| Compound | System | Method | Remark | Activation barrier from the separately adsorbed reactants [eV] |
|---|---|---|---|---|
| the reaction CHC(CF3)O* + O* → CC(CF3)O* + OH* on Rh(111) | - | optB88-vdW//rev-vdW-DF2 | the same calculation in rev-vdW-DF2 missed its lab check | 1.48 |
| the reaction CH3C(CH)CHC(CH2)CH3* + O* → CH3C(CH)CHC(CH)CH3* + OH* on Ru(10-15) | - | r2SCAN+rVV10//rev-vdW-DF2 | the same calculation in rev-vdW-DF2 missed its lab check | 1.59 |
| cyclo[CCCH<sub>2</sub>CH<sub>2</sub>CCHCH<sub>2</sub>CH<sub>2</sub>](ads) + O(ads) → cyclo[CCCH<sub>2</sub>CH<sub>2</sub>CCCH<sub>2</sub>CH<sub>2</sub>](ads) + OH(ads) on Ir(211) | - | RPBE//rev-vdW-DF2 | a much lower path may exist | 2.34 |
| reaction Mo((CH3)3CN)2(N(CH3)2)2* + O* → Mo(CH3C(CH2)(CH3)N)((CH3)3CN)(N(CH3)2)2* + OH* on Mo(110) precovered with 4.6 O per nm² | in-plane cell area 1.75 nm² | RPBE//rev-vdW-DF2 | - | 2.16 |
| Al(C<sub>2</sub>H<sub>5</sub>)<sub>2</sub> + RhF<sub>6</sub> → Al(C<sub>2</sub>H<sub>5</sub>)<sub>2</sub>F + RhF<sub>5</sub> reaction with all species adsorbed on Al/Rh-terminated RhAl(110) | - | optB88-vdW//rev-vdW-DF2 | the same calculation in rev-vdW-DF2 missed its lab check; only an estimate, as no saddle converged; the top lies below the separated reactants or products | -1.23 |
| reaction Ti(N(CH3)2)4* + H* → Ti(N(CH3)2)3* + HN(CH3)2* on Si-terminated C54-TiSi2(111) | - | r2SCAN+rVV10//rev-vdW-DF2 | the same calculation in rev-vdW-DF2 missed its lab check; a lower path, on which other bonds change too, may exist; the barrier may be far too high, as the path may not begin at the reactant's lowest pose; only an estimate, as no saddle converged | 1.40 |
| the reaction HCOOH* + Cl* → HCOO* + HCl* on Cu(111) | - | rev-vdW-DF2 | this method missed its lab check; the top lies below the separated reactants or products | 0.71 |